* monoclinic Ga2O3, Mo-for-Ga substitution, Ga site surrounded by 6 O atoms averaging 2.00 Å away, m_tot(q = +3) = 0 μB, m_tot(q = +2) = 1 μB, q = +3 not in its ground-state configuration: HSE06 (remark: the host also self-traps holes; such barriers missed their lab check, and real ones can be far lower) classical hole capture barrier at charge +2 from the configuration coordinate diagram 0.00 eV, Eb (Marcus), hole capture, q = +2 0.00 eV
* monoclinic HfO2, complex of an O self-interstitial and a H interstitial defect, net magnetization 1 μB (q = -2), 0 μB (q = -3), metastable geometry for q = -3: DD-r2SCAN (remark: one charge is never the lowest (negative U); the pair isn't bound at some charges; the carrier changes its orbital on the way; one vibration describes it poorly; the host also self-traps holes; such barriers missed their lab check, and real ones can be far lower) classical hole capture barrier at charge -3 from the configuration coordinate diagram 0.96 eV
* zinc-blende SiC, Si self-interstitial, net spin moment: 1 μB for charge +1, 0 μB for charge 0: DD-r2SCAN (remark: one charge is never the lowest (negative U); from an extrapolated curve; such barriers missed their lab check, and real ones can be far lower) classical hole capture barrier at charge 0 from the configuration coordinate diagram 1.56 eV
* α-quartz SiO2, complex of an O self-interstitial and a P-for-Si substitution, net magnetization 1 μB (q = 0), 0 μB (q = -1), metastable geometry for q = -1: DD-r2SCAN (remark: such barriers missed their lab check, and real ones can be far lower) classical electron capture barrier at charge 0 from the configuration coordinate diagram 1.48 eV, Marcus-theory energy barrier to electron capture, initial charge 0 1.50 eV, Eb (Marcus), hole capture, q = -1 2.13 eV
* monoclinic ZrO2 (No. 14), C interstitial defect, net magnetization 0 μB (q = +4), 1 μB (q = +3), metastable geometry for q = +4: DD-r2SCAN (remark: one charge is never the lowest (negative U); the host also self-traps holes; such barriers missed their lab check, and real ones can be far lower) classical hole capture barrier at charge +3 from the configuration coordinate diagram 0.10 eV, Eb (Marcus), hole capture, q = +3 0.11 eV
* bixbyite In2O3, complex of an O-site vacancy and a Hf-for-In substitution, on In bonded to 6 O at 2.19 Å on average, magnetization 0 μB per cell at charge +3 and 1 μB per cell at charge +2: DD-r2SCAN (remark: the pair isn't bound at some charges; the host also self-traps holes; such barriers missed their lab check, and real ones can be far lower) classical hole capture barrier at charge +2 from the configuration coordinate diagram 1.00 eV
* β-Si3N4 (P63/m), O on N's site next to a vacancy of N, on the N site with 3 Si neighbours at a mean 1.73 Å and the N site with 3 Si neighbours at a mean 1.74 Å, net spin 1 μB at charge +1 and 0 μB at charge 0: r²SCAN (remark: one charge is never the lowest (negative U); such barriers missed their lab check, and real ones can be far lower) classical electron capture barrier at charge +1 from the configuration coordinate diagram 1.80 eV, Marcus-theory energy barrier to electron capture, initial charge +1 1.96 eV, Eb (Marcus), hole capture, q = 0 0.01 eV
* α-Al2O3 (R-3c), Li on Al's site, net spin 1 μB at charge +1 and 0 μB at charge 0: DD-r2SCAN (remark: from an extrapolated curve; such barriers missed their lab check, and real ones can be far lower) classical hole capture barrier at charge 0 from the configuration coordinate diagram 0.02 eV
* anatase (TiO2), Ti-site vacancy, net magnetization 1 μB (q = -1), 0 μB (q = -2), metastable geometry for q = -2: r²SCAN (remark: one charge is never the lowest (negative U); the host also self-traps holes; from an extrapolated curve; such barriers missed their lab check, and real ones can be far lower) classical hole capture barrier at charge -2 from the configuration coordinate diagram 0.02 eV
* monoclinic InGaZnO4 (No. 10), complex of an In-site vacancy and a Mg-for-Zn substitution, cation-ordered structure, In site coordinated by 6 O, average distance 2.19 Å, total magnetic moment 1 μB for q = 0 and 2 μB for q = -1, metastable configuration for q = 0: DD-r2SCAN (remark: the same atoms are lower as another defect; may be a broken-symmetry spin state; the pair isn't bound at some charges; from an extrapolated curve; such barriers missed their lab check, and real ones can be far lower) classical electron capture barrier at charge 0 from the configuration coordinate diagram 1.03 eV, Marcus-theory energy barrier to electron capture, initial charge 0 1.63 eV, classical hole capture barrier at charge -1 from the configuration coordinate diagram 0.00 eV, Eb (Marcus), hole capture, q = -1 0.01 eV
* B4 ZnO, Sb-for-Zn substitution, net magnetization 0 μB (q = +3), 1 μB (q = +2), metastable geometry for q = +3: DD-r2SCAN (remark: one charge is never the lowest (negative U); such barriers missed their lab check, and real ones can be far lower) classical hole capture barrier at charge +2 from the configuration coordinate diagram 0.06 eV
* zinc-blende ZnSe (F-43m), Au on Zn's site, net spin 1 μB at charge 0 and 0 μB at charge -1: HSE06 (remark: from an extrapolated curve; such barriers missed their lab check, and real ones can be far lower) classical hole capture barrier at charge -1 from the configuration coordinate diagram 0.37 eV
* CuAu-type In0.5Ga0.5As, Ru-for-Ga substitution, net spin moment: 0 μB for charge +1, 1 μB for charge 0: r²SCAN (remark: one charge would lose its carrier to a band; such barriers missed their lab check, and real ones can be far lower) classical electron capture barrier at charge +1 from the configuration coordinate diagram 0.08 eV, Marcus-theory energy barrier to electron capture, initial charge +1 0.08 eV, classical hole capture barrier at charge 0 from the configuration coordinate diagram 0.09 eV, Eb (Marcus), hole capture, q = 0 0.09 eV
* zinc-blende GaAs (F-43m), interstitial Ru, net spin 1 μB at charge +1 and 2 μB at charge 0: HSE06 (remark: such barriers missed their lab check, and real ones can be far lower) classical electron capture barrier at charge +1 from the configuration coordinate diagram 0.69 eV, Marcus-theory energy barrier to electron capture, initial charge +1 0.48 eV, Eb (Marcus), hole capture, q = 0 0.25 eV
* ordered Hf0.5Zr0.5O2 (No. 7), complex of a H interstitial defect and an Al-for-Zr substitution, net magnetization 1 μB (q = -1), 0 μB (q = -2), metastable geometry for q = -1: r²SCAN (remark: one charge is never the lowest (negative U); the host also self-traps holes; from an extrapolated curve; such barriers missed their lab check, and real ones can be far lower) classical hole capture barrier at charge -2 from the configuration coordinate diagram 0.01 eV
* periclase (MgO), Nb-for-Mg substitution, net spin moment: 1 μB for charge +2, 2 μB for charge +1: HSE06 (remark: the carrier changes its orbital on the way; from an extrapolated curve; such barriers missed their lab check, and real ones can be far lower) classical electron capture barrier at charge +2 from the configuration coordinate diagram 0.52 eV, classical hole capture barrier at charge +1 from the configuration coordinate diagram 1.09 eV
* wurtzite GaN (No. 186), complex of a Sn-for-Ga substitution and a Mn-for-Ga substitution, net spin moment: 4 μB for charge +1, 5 μB for charge 0: HSE06 (remark: such barriers missed their lab check, and real ones can be far lower) classical electron capture barrier at charge +1 from the configuration coordinate diagram 0.53 eV, Marcus-theory energy barrier to electron capture, initial charge +1 0.61 eV, Eb (Marcus), hole capture, q = 0 0.10 eV
* bixbyite Y2O3, Y-site vacancy, on Y bonded to 6 O at 2.28 Å on average, magnetization 1 μB per cell at charge 0 and 0 μB per cell at charge -1: HISS (remark: one charge is never the lowest (negative U); such barriers missed their lab check, and real ones can be far lower) classical electron capture barrier at charge 0 from the configuration coordinate diagram 0.78 eV, Marcus-theory energy barrier to electron capture, initial charge 0 0.70 eV